## gas-phase dissociative ionization e⁻ + HfCl2(OMe) → HfCl(OMe) + Cl⁺ + 2 e⁻
ωB97M-V//ωB97X-D3(BJ) results
remark: not checked against measurements; the spin-orbit correction may lower a closed shell slightly too much
0 K thermochemical threshold energy: 18.01 eV

## gas-phase ion-pair formation e⁻ + SbCl2(OEt) → SbCl2⁻ + OEt⁺ (rearranged) + e⁻
r2SCAN-D4//ωB97X-D3(BJ) results
remark: not checked against measurements; a ground state's spin is unsure
0 K thermochemical threshold energy: 7.63 eV

## the gas-phase dissociative electron attachment e⁻ + Hf(O)H → HfH + O⁻
PBE0-D3(BJ)//ωB97X-D3(BJ) results
remark: not checked against measurements
0 K thermochemical threshold energy: 6.46 eV

## gas-phase dissociative ionization e⁻ + ReO(OMe) → Re(OMe)⁺ + O + 2 e⁻
B2GP-PLYP-D3(BJ)//ωB97X-D3(BJ) results
remark: not checked against measurements
0 K thermochemical threshold energy: 14.51 eV

## gas-phase ion-pair formation e⁻ + MgH(iPr) → MgH⁻ + iPr⁺ + e⁻
ωB97M-V//ωB97X-D3(BJ) results
remark: not checked against measurements
0 K thermochemical threshold energy: 8.62 eV

## gas-phase ion-pair formation e⁻ + BMe2(StBu) → BMe2⁺ + StBu⁻ + e⁻
ωB97M-V//ωB97X-D3(BJ) results
remark: not checked against measurements
0 K thermochemical threshold energy: 8.37 eV

## the gas-phase ion-pair formation e⁻ + BH3(thf) → BH2(thf)⁺ + H⁻ + e⁻, thf: tetrahydrofuran
ωB97M-V//ωB97X-D3(BJ) results
remark: not checked against measurements
0 K thermochemical threshold energy: 8.18 eV

## reaction SiH(NH₂)(g) + e⁻ → SiH⁻(g) + NH₂(g)
B2GP-PLYP-D3(BJ)//ωB97X-D3(BJ) results
remark: not checked against measurements
0 K thermochemical threshold energy: 3.32 eV

## reaction ZrF₄(PH₃)(g) + e⁻ → ZrF₄⁻(g) + PH₃(g)
r2SCAN-D4//ωB97X-D3(BJ) results
remark: not checked against measurements
0 K thermochemical threshold energy: -0.21 eV

## the gas-phase ion-pair formation e⁻ + RuOF → RuO⁺ + F⁻ + e⁻
r2SCAN-D4//ωB97X-D3(BJ) results
remark: not checked against measurements; a ground state's spin is unsure
0 K thermochemical threshold energy: 10.35 eV

## the gas-phase dissociative ionization e⁻ + RuI2(CO) → RuI2⁺ + CO + 2 e⁻
r2SCAN-D4//ωB97X-D3(BJ) results
remark: not checked against measurements; a ground state's spin is unsure
0 K thermochemical threshold energy: 10.47 eV

## the gas-phase dissociative ionization e⁻ + SeH(vinyl) → Se(vinyl) + H⁺ + 2 e⁻
CCSD(T)//ωB97X-D3(BJ) results
remark: not checked against measurements
0 K thermochemical threshold energy: 16.71 eV

## gas-phase dissociative ionization e⁻ + SiH2(NHMe2) → SiH2⁺ + HNMe2 + 2 e⁻
CCSD(T)//ωB97X-D3(BJ) results
remark: not checked against measurements
0 K thermochemical threshold energy: 10.52 eV

## gas-phase dissociative ionization e⁻ + HfEtCl2 → HfEtCl + Cl⁺ + 2 e⁻
CCSD(T)//ωB97X-D3(BJ) results
remark: not checked against measurements; the spin-orbit correction may lower a closed shell slightly too much
0 K thermochemical threshold energy: 17.95 eV

## gas-phase dissociative electron attachment e⁻ + Zn(iPr)2 → Zn(iPr) + iPr⁻
r2SCAN-D4//ωB97X-D3(BJ) results
remark: not checked against measurements
0 K thermochemical threshold energy: 2.67 eV

## the gas-phase dissociative electron attachment e⁻ + SiCl3(NSi2H6) → SiCl2(NSi2H6)⁻ + Cl
B2GP-PLYP-D3(BJ)//ωB97X-D3(BJ) results
remark: not checked against measurements
0 K thermochemical threshold energy: 2.16 eV